DFT results

We ran DFT (r2SCAN) on orthorhombic Co2SiB2 (space group Immm, no. 71) and found that its K0 is 230 GPa.